DFT results

bare Si(100), with buckled dimers (p(2×2)), one impact of a neutral 25 eV Ne atom, incident along the normal, on a line that passes 1.79 Å from Si at the top and 0.84 Å from Si 1.4 Å below the top, slab at 0 K | r²SCAN (remark: not checked against measurements; one trajectory, not a mean; too near zero to tell its sign) | lasting energy change (of the relaxed slab and whatever left it, at rest, over the untouched slab and the free projectile) 0.20 eV